Simulation summary

Crystal & Space group & Method & Calculated minimum vertical gap between the valence and conduction bands [eV] \\
\hline
TlF (thallous fluoride) & #44 & DFT-HSE06 & 3.56 \\
ScO(OH)·H2O & #4 & DFT-r2SCAN & 5.07 \\